When the (001) surface of Ta3Al2C (space group P4132) (5.3 Å film) is calculated with DFT (r2SCAN), the E_vac − E_F is 3.91 eV.

When the (100) surface of LaCuO3 (space group Pbcm) (8.0 Å film) is calculated with HISS, the E_vac − E_VBM is 6.43 eV.

We ran PET-OMat-S (machine-learned potential) on neutral antisite antimony on the indium sublattice (Sb_In) (site 2 of 4) in ordered InP0.625As0.25Sb0.125 (space group Amm2) (pure-element reservoirs, 32-atom supercell) and found that its E_form is 1.39 eV.

When Ta2NbSbO10 (space group Pm) is calculated with LAK (remark: doubtful: it includes the strain energy of another functional's geometry), the ΔH_mix relative to TaNbO5 (Pmc21) and TaSbO5 (Pmc21) is 64.17 meV/atom.

When a neutral vacant strontium site (Va_Sr) in SrIrGe3 (space group I4mm) (25-atom supercell) is calculated with DFT (PBEsol), the DOS near E_F (about ±0.4 eV) is 0.448 states/eV per atom.

When Pt2Ni3 (space group Pm) is calculated with MS1, the DOS near E_F (about ±0.4 eV) is 0.611 states/eV per atom, the near-E_F spin polarization is -30.07 % and the largest atomic spin magnetic moment is 1.099 Bohr magnetons.

When the (010) facet of BaPtNiAl5 (space group Imm2) (d_slab = 14.4 Å) is calculated with SOGGA, the DOS near E_F (about ±0.2 eV) is 0.411 states/eV per atom.

We ran DFT (r2SCAN) on In2Ir2O7 (space group Fd-3m) and found that its bulk modulus B_0 is 215 GPa.